Calculations on Y8Si3PS4 in R-3m with r2SCAN yield an atomic volume of 23 Å³/atom. Calculations on Ru2WTa3 in P4/mmm with r2SCAN yield a theoretical E_gap of 0.0 eV. With r2SCAN+U, we obtain for InFeBa2O5 in Imma an average QTAIM atomic volume of Ba of 23.6 Å^3, an average QTAIM atomic volume of Fe of 10.3 Å^3, an average QTAIM atomic volume of In of 11.5 Å^3 and an average QTAIM atomic volume of O of 14.8 Å^3. With r2SCAN+rVV10 shifted to the HSE06 gap, we obtain for C8H2Cl2N2O2 in Pnma a refractive index along the a axis at 589 nm of 2.26, a n_b(589 nm) of 1.49 and a n (E ∥ c, λ = 589 nm) of 2.18. Calculations on La2AuAs in Cmcm with r2SCAN+rVV10 yield an average net Bader charge per La atom of 1.57 e, an average net Bader charge per Au atom of -1.40 e and an average net Bader charge per As atom of -1.73 e. Calculations on AlIn5Y6 in Cmmm with r2SCAN yield a plasma frequency of 3.59 eV, a √⟨v_F²⟩ of 5.39 ×10⁵ m/s, a ρ_0 × λ of 23.3 ×10⁻¹⁶ Ω m², a minimum plasma energy ħω_p of 3.57 eV, a plasma frequency along the direction where it is highest of 3.62 eV and a ρλ along the most favorable axis of 22.7 ×10⁻¹⁶ Ω m². Calculations on TaTi3O8 in P1 with r2SCAN+U shifted to the HSE06 gap yield a theoretical absorption onset energy minus bandgap of 0.01 eV, a direct absorption edge (α = 10 μm⁻¹) of 1.65 eV, an α_direct at λ = 589 nm of 5.2 per μm and a theoretical maximum power conversion efficiency of a 0.5 μm thick solar cell from direct absorption of 29.9 %. Calculations on Al4Pt4Th3 in Immm with r2SCAN yield a plasma frequency of 3.49 eV, a √⟨v_F²⟩ of 3.99 ×10⁵ m/s, a ρ_0 × λ of 17.2 ×10⁻¹⁶ Ω m², a minimum plasma energy ħω_p of 3.04 eV, a plasma frequency along the direction where it is highest of 4.17 eV and a ρλ along the most favorable axis of 12.5 ×10⁻¹⁶ Ω m². Calculations on ZrTh2B6C3 in P6/mmm with r2SCAN yield a plasma frequency of 3.16 eV, a √⟨v_F²⟩ of 3.95 ×10⁵ m/s, a ρ_0 × λ of 22.1 ×10⁻¹⁶ Ω m², a minimum plasma energy ħω_p of 2.96 eV, a plasma frequency along the direction where it is highest of 3.53 eV and a ρλ along the most favorable axis of 18.7 ×10⁻¹⁶ Ω m². Calculations on Ga2InNi in Cmcm with r2SCAN yield a K_0 of 98 GPa. Calculations on MgCr3O(PO4)3 in P21/m with r2SCAN+U yield a principal component of the electric field gradient at the magnesium site of -0.32 ×10²¹ V/m², an EFG asymmetry parameter η at the Mg site of 0.31, an absolute value of the nuclear quadrupole coupling constant of magnesium of 1.54 MHz and a position of the highest-frequency peak in the magnesium NQR spectrum of 0.454 MHz. Calculations on C8H3Cl2CuNO4 in P21/c with r2SCAN+rVV10 yield a magnetization M of 0.0 μ_B/atom. Calculations on RhNi2Mg8 in C2/m with r2SCAN yield an Im ε_inter at ħω = 3 eV of 12 and an Im ε_inter at ħω = 5 eV of 3.7. With r2SCAN+rVV10 shifted to the HSE06 gap, we obtain for C8H24Cl2N2Si4 in P21/c a direct absorption edge (α = 1 μm⁻¹) of 6.36 eV, a theoretical absorption onset energy minus bandgap of 0.13 eV, a direct absorption edge (α = 10 μm⁻¹) of 7.40 eV, an α_direct at λ = 589 nm of 0.00 per μm and a theoretical maximum power conversion efficiency of a 0.5 μm thick solar cell from direct absorption of 0.0 %. With r2SCAN+rVV10, we obtain for TlSe-type In0.5Ga0.5Se an Im ε_inter at ħω = 3 eV of 9.1 and an Im ε_inter at ħω = 5 eV of 13. With r2SCAN+U, we obtain for Ni2AgKF6 in P4/mmm a maximum sphere-projected spin moment of 1.72 Bohr magnetons.